Computed values

rutile tin dioxide in P4_2/mnm, #136, tin vacancy defect, spin state with total moment 1 μB for defect charge -1 and 2 μB for defect charge -2, metastable form of the defect at charge -1 by DD-r2SCAN (remark: may be a broken-symmetry spin state; one charge is never the lowest (negative U)) -> (−1/−2) defect level above the top of the valence band 2.34 eV, (−1/−2) defect level below the bottom of the conduction band 1.65 eV
Zn4SeS3 in P-43m, Si on S's site, an ordered alloy by HSE06 (remark: the host's gap may be too narrow) -> (+4/+2) defect level above the top of the valence band 0.60 eV, (+4/+2) defect level below the bottom of the conduction band 2.44 eV, (+2/0) defect level above the top of the valence band 0.78 eV, (+2/0) defect level below the bottom of the conduction band 2.25 eV, (0/−1) defect level above the top of the valence band 1.75 eV, (0/−1) defect level below the bottom of the conduction band 1.29 eV
β-Ga2O3 in C2/m, Hf on Ga's site next to Mg on Ga's site, in its lowest form at each charge by HSE06 (remark: not checked against measurements) -> (+1/0) defect level above the top of the valence band 0.49 eV, ∂(ε(+1/0) − E_VBM)/∂P -8 meV/GPa, pressure coefficient of EC − ε(+1/0) 54 meV/GPa
α-gallium nitride, iron replacing gallium complexed with boron replacing gallium, energetically preferred configuration in each charge state by DD-r2SCAN (remark: not checked against measurements) -> (0/−1) defect level above the top of the valence band 2.96 eV, ∂(ε(0/-1) − E_VBM)/∂P 12 meV/GPa, pressure coefficient of EC − ε(0/-1) 26 meV/GPa
3R-MoS2 in R3m, Sc on Mo's site by r2SCAN+rVV10 with HSE06 band edges (remark: less sure for a partly filled d or f shell; this method missed its lab check) -> (−1/−2) defect level above the top of the valence band 0.88 eV, (−1/−2) defect level below the bottom of the conduction band 0.55 eV
an extra Ti atom in silicon-rich hydrogenated amorphous silicon nitride (SiN:H) with 13% H, mean over cells' lowest sites by HSE06 on r2SCAN geometries (remark: not checked against measurements; the glass is a bond-switching model; the guest binds to a flaw of the glass in some cells; charge or spin leaves the guest in some cells; an electronic state is unsure; inside a band) -> (+4/+3) defect level above the top of the valence band -0.94 eV
F on As's site in free-standing monolayer arsenene (buckled honeycomb) by rev-vdW-DF2 (remark: depends on the cell's size; the same atoms are lower as another defect; such values missed their lab check) -> (+1/0) defect level above the top of the valence band -0.35 eV, (+1/0) defect level below the bottom of the conduction band 1.91 eV, (+1/0) charge transition level relative to the vacuum level -5.84 eV
cubic dysprosium oxide, silver at an interstitial site by DD-RSH-CAM (remark: a lower state may be missing; the carriers may be the host's own; less sure for a partly filled d or f shell; a charge may not be stable; the host's gap may be too wide; this method missed its lab check) -> (+3/+2) defect level above the top of the valence band 1.13 eV, (+3/+2) defect level below the bottom of the conduction band 5.59 eV
wurtzite zinc oxide in P6_3mc, #186, zinc vacancy defect complexed with nitrogen replacing oxygen, net spin moment: 1 μB for charge +2, 2 μB for charge +1 by HISS (remark: one charge is never the lowest (negative U); the same atoms are lower as another defect; it has rearranged away from the named sites; this method missed its lab check) -> (+2/+1) defect level above the top of the valence band 1.95 eV, (+2/+1) defect level below the bottom of the conduction band 1.51 eV
Si2N2O in Cmc21, vanadium (V, which isn't a vacancy) on Si's site, net spin 1 μB at charge 0 and 2 μB at charge -1 by r2SCAN (remark: this method missed its lab check) -> (0/−1) defect level above the top of the valence band 2.93 eV, (0/−1) defect level below the bottom of the conduction band 2.69 eV
monoclinic hafnium oxide, hafnium vacancy defect complexed with tungsten replacing hafnium, net spin moment: 1 μB for charge -1, 0 μB for charge -2 by HISS (remark: one charge is never the lowest (negative U); this method missed its lab check) -> (−1/−2) defect level above the top of the valence band 2.12 eV, (−1/−2) defect level below the bottom of the conduction band 4.45 eV
BN in F-43m, interstitial Pd by DD-RSH-CAM (remark: a lower state may be missing; less sure for a partly filled d or f shell; this method missed its lab check) -> (+3/+2) defect level above the top of the valence band 1.03 eV, (+3/+2) defect level below the bottom of the conduction band 5.51 eV
Ge4SeS3 in P-1, interstitial Al, an ordered alloy by HSE06 + a hydrogenic model with r2SCAN's band mass (remark: a lower state may be missing; this method missed its lab check) -> (+1/0) defect level above the top of the valence band 1.61 eV, (+1/0) defect level below the bottom of the conduction band 0.03 eV
theta-alumina, oxygen vacancy defect complexed with gallium replacing aluminum, energetically preferred configuration in each charge state by DD-r2SCAN (remark: its two charges lie on unlike sites or axes; not checked against measurements) -> (−1/−2) defect level above the top of the valence band 8.05 eV, ∂(ε(-1/-2) − E_VBM)/∂P 42 meV/GPa, pressure coefficient of EC − ε(-1/-2) 3 meV/GPa
free-standing single layer of 1T-SnSe2 with one adsorbed potassium atom by rev-vdW-DF2 (remark: a shallow level, mostly set by the cell's size; depends on the cell's size; such values missed their lab check) -> (+1/0) defect level above the top of the valence band 0.42 eV, (+1/0) defect level below the bottom of the conduction band 0.29 eV, (+1/0) charge transition level relative to the vacuum level -5.75 eV
an extra La atom in amorphous MgAl2O4, mean over cells' lowest sites by r2SCAN (remark: not checked against measurements; a learned potential made the glass; charge or spin leaves the guest in some cells; a charge between them is left out, as it didn't stay on the guest) -> (+3/+1) defect level above the top of the valence band 3.36 eV
Ni_ad on free-standing puckered single-layer GeSe by dielectric-dependent range-separated hybrid r2SCAN (remark: an unsure charge correction; such values missed their lab check) -> (−1/−2) defect level above the top of the valence band 1.97 eV, (−1/−2) defect level below the bottom of the conduction band 0.68 eV, (-1/-2) charge transition level relative to the vacuum level -3.54 eV
CuAu-type InGaAs2, titanium replacing gallium, net spin moment: 0 μB for charge +1, 1 μB for charge 0 by r2SCAN (remark: one charge would lose its carrier to a band; this method missed its lab check) -> (+1/0) defect level above the top of the valence band 0.30 eV, (+1/0) defect level below the bottom of the conduction band 0.00 eV
an extra Co atom in amorphous SiO2 with one OH group to six Si, mean over cells' lowest sites by r2SCAN (remark: not checked against measurements; the glass is a bond-switching model) -> (+2/+1) defect level above the top of the valence band 2.29 eV, (+1/0) defect level above the top of the valence band 3.09 eV, (0/−1) defect level above the top of the valence band 4.76 eV
zinc-blende ZnS in F-43m, #216, bismuth replacing zinc by r2SCAN with HSE06 band edges (remark: spin-orbit coupling matters here, and is left out; the host's gap may be too narrow) -> (+1/0) defect level above the top of the valence band 2.46 eV, (+1/0) defect level below the bottom of the conduction band 0.92 eV, (0/−1) defect level above the top of the valence band 3.13 eV, (0/−1) defect level below the bottom of the conduction band 0.25 eV
tetragonal Al2SbAs in P-4m2, #115, lithium at an interstitial site, chemically ordered alloy by DD-RSH-CAM + a hydrogenic model with r2SCAN's band mass (remark: a lower state may be missing; spin-orbit coupling matters here, and is left out; this method missed its lab check) -> (+1/0) defect level above the top of the valence band 1.40 eV, (+1/0) defect level below the bottom of the conduction band 0.02 eV
triclinic Ge4Se3S in P-1, #2, yttrium replacing germanium, ordered alloy, 2i site coordinated by 1 S and 2 Se, mean distance 2.53 Å by DD-RSH-CAM + a hydrogenic model with r2SCAN's band mass (remark: this method missed its lab check) -> (+1/0) defect level above the top of the valence band 1.40 eV, (+1/0) defect level below the bottom of the conduction band 0.01 eV
interstitial Ti in a-SiCN:H with 39 at.% H, ground-state site in each structural model, averaged over models by HSE06 on r2SCAN geometries (remark: not checked against measurements; the glass is a bond-switching model) -> (+1/0) defect level above the top of the valence band 2.65 eV
Mg3CdTe4 in P-43m, Au on Cd's site, an ordered alloy by HSE06 (remark: spin-orbit coupling matters here, and is left out; less sure for a partly filled d or f shell; the host's gap may be too narrow) -> (0/−1) defect level above the top of the valence band 0.78 eV, (0/−1) defect level below the bottom of the conduction band 1.97 eV